At the r²SCAN level, ZnHg4Se2Te3 (I-4m2) (on the lattice of CdHg4Se2Te3) shows a lowest zone-center optical phonon frequency (negative if imaginary) of 16.62 cm⁻¹.
At the MACE-MPA-0 (machine-learned potential) level, Mo2TaW2N5 (P3m1) shows a lowest zone-center optical phonon frequency (negative if imaginary) of 71.96 cm⁻¹.
At the HSE06 level, intermetallic WPt5 (P-62m) (at 4.5 GPa) shows a lowest zone-center optical phonon frequency (negative if imaginary) of 74.05 cm⁻¹.
At the vdW-DF-cx level, the hafnium titanium sulfide HfTi2S6 (P-31m) (-1% biaxial strain in the (0001) plane) shows a lowest zone-center optical phonon frequency (negative if imaginary) of 75.67 cm⁻¹.
At the r2SCAN+rVV10 level, PbSiC3 (R-3m) shows a V/N of 15.4 Å³/atom.
According to PBEsol, CdMgSTe (P3m1) has a V/N of 28.5 Å³/atom.
At the r²SCAN level, NbCuZn (Cmcm) shows a density of states N(E) averaged over approximately EF ± 0.2 eV of 0.660 states/eV per atom.
According to HSE06, the lithium silver bismuth bromide Li2AgBiBr6 (R3) has a computed min. direct gap of 3.946 eV.